Formula, Symmetry, Method, ΔE_mix vs. P-3m1 Bi2Se3 and P-3m1 Sb2Se3 [meV atom⁻¹]
BiSb5Se9, P31m, rev-vdW-DF2, -0.083